Computed values

We ran PBEsol ΔSCF on r²SCAN+rVV10 geometries on a surface Ta atom (bonded to 3 N and H, and to C and Si of the adsorbate; level with the adsorbate-free surface's top heavy atom; one of 2 alike) beside reacted SiMe3Cl (split into C2H6Si (on Ta), CH3 (on Ta) and Cl (on Ta)) on bare θ-TaN(0001), ending in Ta (adsorbate coverage of 1.12 per nm²) (remark: its lab check passed, but had no case like this; the surface is metastable, as it has a lower form; other products may be lower) and found that its E<sub>B</sub>(Ta 4f7/2) − E<sub>B</sub>(substrate Ta 4f7/2) is -0.62 eV.